Formula  System  Theory  Remark  Result
the gas-phase dissociation ZnMe(SiH3) → Zn(SiH3) + CH3  -  ωB97M-V//ωB97X-D3(BJ)  not checked against measurements  bond dissociation energy at 0 K 3.05 eV
fcc Cu(111) with a flat, clean surface  89 Å² surface cell  r²SCAN  not checked against measurements  share of surface-reflected electrons that conserve k∥ 1; interband reflection fraction for electrons 0.00
Bi_S in free-standing monolayer 1T-HfS2  -  dielectric-dependent range-separated hybrid r²SCAN  such values missed their lab check  transition level ε(0/−1) measured from the VBM 2.13 eV; transition level ε(0/−1) measured down from the CBM 0.92 eV; ε(0/-1) − E_vac -5.36 eV
hydrogen interstitial defect in amorphous In-Ga-Zn oxide of metal composition In:Ga:Zn = 3:1:2  charge 0, with H bonded to Zn at 1.84 Å, In at 2.31 Å, and 2.17 Å from the nearest O  r²SCAN  a learned potential made the glass  Bader net charge on hydrogen -0.12 e
near-interface oxygen vacancy in a-HfO2/a-InGaZn4O7  6.7 Å into the amorphous InGaZn4O7 from interface 1, total charge +2, reaction: H in the O vacancy + H on a nearby anion → the vacancy + H2  r²SCAN  one path at one site in one model; an end point may not be fully relaxed; may include a change elsewhere in the stack; the reactants have a lower arrangement; not checked against measurements  ΔE‡ (forward) 0.41 eV; ΔE = E_final − E_initial 0.04 eV
Rh(CH2CHCH2)(CO)2* dissociation into Rh(CO)2* and CH2CHCH2* on the Al/Rh-terminated RhAl(110) surface  -  rev-vdW-DF2  this method missed its lab check  energy barrier for the surface reaction from the adsorbed initial state 0.53 eV; ETS relative to the gas-phase reactant -2.42 eV
amorphous Si3N4 with 4.3 NH2 and 4.3 NH per nm²  reaction N-H* + HfCl4 → N-HfCl3* + HCl at a full inhibitor layer of butylamine (bound by BuNH2 → C4H11N*; 1.7 per nm²), less one molecule per cell,, 1.16 nm² cell  rev-vdW-DF2//r²SCAN+rVV10  not checked against measurements; from a constrained structure, not a true saddle; its edge-sharing tetrahedra may be unusually reactive; one patch of a glass that a learned potential made; the products lie above the transition state; the slab has a lower form  ΔE‡ relative to the separated reactants -1.43 eV; inhibitor-induced shift in transition-state energy (inhibited minus uninhibited surface, each at its best site) -0.36 eV
bare NiSi(010), in the setting Pnma, whose b is the shortest axis  O atom (bonded to 2 Si of the surface) of reacted NO (split into N (on Ni and Si) and O (on Si)), coverage 0.89 per nm²  RPBE ΔSCF on r²SCAN+rVV10 geometries  its lab check passed, but had no case like this; the thin slab distorts; the surface is metastable, as it has a lower form; other products may be lower  Fermi-referenced O 1s XPS binding energy calibrated to a single measured peak 530.40 eV